Calculated properties

CaBiS₂F (P4/nmm, tetragonal) by QSGW -> calculated bandgap 1.3 eV
FeGa₂Al₆ (P4/nbm, tetragonal) by r²SCAN -> calculated bandgap 0.0 eV
Ca₁₂ZrTi₁₁(BO₃)₂₄ (P1̄, triclinic) by HSE06 -> calculated bandgap 4.9 eV
Na₂Pb₃S₄ (C2/m, monoclinic) by optB86b-vdW -> calculated bandgap 1.4 eV
LaInS₃ (Pnma, orthorhombic) by r²SCAN -> calculated bandgap 1.3 eV
Ra3Sn2S7 (P21/c) by HSE06 -> calculated bandgap 3.2 eV
Nb4SiC2 (P63/mmc) by r²SCAN -> calculated bandgap 0.0 eV
Ba₇Sr₈Pd(O₂)₁₆ (P1, triclinic) by r2SCAN0 -> calculated bandgap 4.7 eV
Gd₂WO₆ (P2₁2₁2₁, orthorhombic) by r2SCAN+rVV10 -> calculated bandgap 3.8 eV
NaScS₂ (R3̄m, rhombohedral) by HSE06 -> calculated bandgap 2.7 eV
emplectite (BiCuS₂) by r2SCAN+rVV10 -> calculated bandgap 0.7 eV; vs observed: band gap 1.65 eV
BiCuPtS₂ (Cmc2₁, orthorhombic) by HSE06 -> calculated bandgap 0.0 eV
KLiS (P6₃/mmc, hexagonal) by r²SCAN -> calculated bandgap 3.4 eV
MgCdS₂ (Pmc2₁, orthorhombic) by r2SCAN+rVV10 -> calculated bandgap 2.7 eV
La₂Ni₄GeSb₃ (P4mm, tetragonal) by r²SCAN -> calculated bandgap 0.0 eV
SnTe₅ (C2, monoclinic) by HSE06 -> calculated bandgap 0.0 eV